First-principles data

amorphous ZrSiO4 network, one N2 molecule, at one cell's bottleneck, in a ring of 5 Zr, 4 Si and 9 O atoms, centred 1.87 Å from the nearest atom of the undisturbed glass, closest contact N to O 2.45 Å, at the transition state / r2SCAN+rVV10 (remark: a learned potential made the glass; bonds of the glass change) / net molecular charge (Bader) -0.04 e / molecular bond length 1.112 Å / maximum displacement d_max of any glass atom 1.32 Å / strain energy stored in the glass 0.84 eV